Simulation summary

| Formula | Space group | Case | Method | Remark | Result |
|---|---|---|---|---|---|
| SiHCl adsorbed on Mo(321) | - | - | optB88-vdW//rev-vdW-DF2 | the same calculation in rev-vdW-DF2 missed its lab check | formation energy (against SiH4(g), HCl(g) and H2(g)) -2.96 eV |
| one added water molecule (whole or as two hydroxyls) in amorphous In-Ga oxide (In:Ga = 1:1) | - | at a site beside a void where it rests at charge 0 as two hydroxyls, with O bonded to In at 2.15 Å, Ga at 2.19 Å, In at 2.34 Å, and O bonded to In at 2.21 Å, In at 2.29 Å | hybrid DFT (HSE06) | a learned potential made the glass; not checked against measurements, and a related check on crystals missed; one site in one model | energy as two hydroxyls less that as the whole molecule -0.24 eV |
| the aqueous equilibrium [Si(C2O4)(OH)4]²⁻ + C2H2O4 ⇌ [Si(C2O4)2(OH)2]²⁻ + 2 H2O | - | ligand, in any protonation state: oxalate | r2SCAN-D4/SMD//B3LYP-D4 with 12 explicit outer waters | not checked against measurements, and ωB97M-V/SMD's mean absolute error on binding constants is 1.8 log units | log10 of the equilibrium constant at 25 °C 10.3 |
| anatase-phase TiO<sub>2</sub>/SnO<sub>2</sub> superlattice with (001) interfaces | - | 3 and 1 cation planes in turn, stress-free, space group P-4m2, the ideal anatase cell's axes a ≤ b, single domain at 0 K and fixed strain | DFT (LDA) | the same calculation in r2SCAN+rVV10 missed its lab check | mean static permittivity 40.0; static permittivity normal to the layers 17.9; static permittivity along a 51.1; static permittivity along b 51.1; static permittivity along c 17.9 |
| NiAl | Pm-3m | interstitial Cl | RPBE + defect scattering theory | not checked against measurements | residual resistivity in the dilute limit 14.2 μΩ cm per at.% |
| electron-induced heterolytic cleavage SnOI<sub>2</sub> → SnI<sub>2</sub>⁺ + O⁻ with isomerization of the cation in the gas phase | - | - | ωB97M-V//ωB97X-D3(BJ) | not checked against measurements | thermochemical threshold energy at 0 K 9.73 eV |
| gas-phase dissociative electron attachment e⁻ + SnMeI → SnI + CH3⁻ | - | - | ωB97M-V//ωB97X-D3(BJ) | not checked against measurements | thermochemical threshold energy at 0 K 2.25 eV |
| gas-phase dissociation Fe(acac) → Fe + acac | - | acac: acetylacetonato | PBE0-D3(BJ)//ωB97X-D3(BJ) | not checked against measurements; a ground state's spin is unsure | bond dissociation energy at 0 K 3.53 eV |